Crystal  Space group  System  Method  Result  experiment
CdAlSbTe  #160  temperature: 900, carriers: electrons, doping: 19  DFT-r2SCAN  inverse electron lifetime due to polar phonons in the impurity-free crystal at 900 K 76.7 per ps; deformation potential Ξ of the conduction band 5.0 eV; high-frequency dielectric constant used as input to AMSET 9.0  -
PbSi3Te4  #221  -  DFT-HSE06  calculated band-gap energy 0.00 eV  -
AgPbSbS3  P21/c  -  DFT-r2SCAN  ρ_calc 5.96 g/cm³; decomposition energy ΔEd (compound minus competing phases) 6 meV per atom; cohesive energy Ec 3.24 eV atom⁻¹  density 6.22 g/cm³ (freieslebenite, calculated from X-ray cell)
BaGe2O5  #64  temperature: 300, mass of: Ba, mass: 87.6  Boltzmann equation in r²SCAN, with Ba's mass set to 87.6  wave-like tunneling fraction of the lattice thermal conductivity at room temperature from the Boltzmann transport equation in r2SCAN with the mass of one element altered 7.24 %; four-phonon contribution to the total scattering rate of heat-carrying phonons at room temperature with one element's mass modified (BTE, r2SCAN) 5.0 %; phonon MFP at 50% κL accumulation at room temperature from the r2SCAN BTE with the atomic mass of one element modified 31.1 nm; κph,a (300 K, r2SCAN BTE, modified mass for one atomic species) 7.11 W m-1 K-1; κl,b (300 K, BTE, r2SCAN, mass substitution on one element) 5.81 W m-1 K-1; c-axis lattice thermal conductivity at room temperature from the Boltzmann transport equation in r2SCAN with the atomic mass of one element altered 2.68 W m-1 K-1  -
GeS2  #137  -  Boltzmann equation in r²SCAN+D4  wave-like tunneling fraction of the lattice thermal conductivity at room temperature from the Boltzmann transport equation with r2SCAN 1.00 %; lattice thermal conductivity (κxx + κyy + κzz)/3 at room temperature (r2SCAN, BTE) 26.28 W m-1 K-1; mean relative phonon linewidth at room temperature (dispersion-corrected r2SCAN) 0.8 %; smallest eigenvalue of the κL tensor at room temperature (r2SCAN-BTE) 1.13 W m-1 K-1; κ_lat anisotropy (most conductive over least conductive direction) at room temperature in r2SCAN with a dispersion correction 34.54  -
Sr2YNbO6  #14  (111) face  r²SCAN+rVV10  surface energy γ 1.36 J/m²  -
α-YbH2  -  -  DFT-r2SCAN  κL along the highest-κ direction at room temperature (r2SCAN, BTE) 10.41 W m-1 K-1  -
RuAsP  #10  -  r²SCAN+rVV10  atomic volume 15.6 Å³/atom  -